Calculated properties

compound	symmetry	method	In 5s orbital occupancy per atom	In 5s-band center vs. E_F (occupied states) [eV]	In 5p orbital occupancy per atom	In 5p-band center vs. E_F (occupied states) [eV]
tetragonal La₂Zn₇In	#115	DFT (r2SCAN)	1.4	-5.72	3.1	-2.46